{"formula": "CGe13", "sg": "Imm2", "xc": "r2SCAN", "density [g/cm³]": 5.380, "mean distance to the nearest neighbour [Å]": 2.324, "lattice constant a [Å]": 3.909, "lattice constant b [Å]": 27.42, "lattice constant c [Å]": 5.506, "mean distance from the Ge site to its first shell of neighbours [Å]": 2.412}
{"formula": "magnesium selenide (MgSe)", "sg": "R3m", "lab value": "MgSe (cubic): density 4.2 g/cm³", "xc": "r2SCAN", "density [g/cm³]": 3.275, "mean distance to the nearest neighbour [Å]": 2.571, "lattice constant a [Å]": 4.207, "lattice constant c [Å]": 41.00, "mean distance from the Mg site to its 4 nearest neighbours [Å]": 2.572}